Computed values

According to DFT (r2SCAN), cubic HfSn (No. 198) has a formation energy of -0.3 eV per atom.
At the r2SCAN+rVV10 level, CaIn2P2 (P63/mmc) shows a formation energy of -0.8 eV per atom.
At the DFT (r2SCAN) level, orthorhombic V12CoAl3 (No. 47) shows a formation energy of -0.2 eV per atom.
At the r2SCAN+rVV10 level, orthorhombic LiSi2N3 (No. 36) shows a formation energy of -1.4 eV per atom.
According to DFT (r2SCAN), orthorhombic W3Mo13 (No. 38) has a formation energy of 0.0 eV per atom.
According to DFT (r2SCAN), rhombohedral Ba4O3 (No. 166) has a formation energy of -2.3 eV per atom.
According to DFT (r2SCAN), tetragonal ZrTi2Sb (No. 131) has a formation energy of -0.4 eV per atom.
According to DFT (r2SCAN), tetragonal Fe7Al (No. 139) has a formation energy of -0.1 eV per atom.
According to DFT (r2SCAN), orthorhombic MoCoP (No. 62) has a formation energy of -0.6 eV per atom.
At the DFT (r2SCAN) level, CaMg5As4 (P-3m1) shows a formation energy of -0.9 eV per atom.
According to r2SCAN+rVV10, aluminum arsenide has a formation energy of -0.6 eV per atom. In the lab, AlAs (F-43m) shows a formation enthalpy of -27.8 kcal/mol (298 K).
According to DFT (r2SCAN), tetragonal Sc10Pb4N3 (No. 139) has a formation energy of -1.1 eV per atom.
At the DFT (r2SCAN) level, orthorhombic Ba3O (No. 67) shows a formation energy of -1.4 eV per atom.
At the DFT (r2SCAN) level, orthorhombic Mn2Fe3Ga3 (No. 47) shows a formation energy of -0.1 eV per atom.
At the DFT (r2SCAN) level, rhombohedral ScZrN2 (No. 166) shows a formation energy of -2.1 eV per atom.
At the DFT (r2SCAN) level, AlGeTe3 (P-31m) shows a formation energy of -0.3 eV per atom.
According to DFT (r2SCAN), orthorhombic CaTaB4 (No. 55) has a formation energy of -0.4 eV per atom.
According to DFT (r2SCAN), orthorhombic RbFe2Te3 (No. 63) has a formation energy of -0.5 eV per atom.
At the r2SCAN+rVV10 level, tetragonal Cu2BeGeSe4 (No. 82) shows a formation energy of -0.5 eV per atom.
According to DFT (r2SCAN), Ba2Ga3Ge (P-6m2) has a formation energy of -0.6 eV per atom.
According to DFT (r2SCAN), InB3O6 (Ibam) has a formation energy of -2.3 eV per atom.
At the DFT (r2SCAN) level, trigonal YAl2Si2 (No. 164) shows a formation energy of -0.4 eV per atom.
According to DFT (r2SCAN), hexagonal MnAl3 (No. 194) has a formation energy of -0.1 eV per atom. In the lab, MnAl3 (phase not stated) shows a formation enthalpy of -15.3 kcal/mol (298 K).
According to DFT (r2SCAN), C11b FeAl2 has a formation energy of -0.3 eV per atom. In experiments on FeAl2 (P-1), the formation enthalpy is -18.9 kcal/mol (298 K).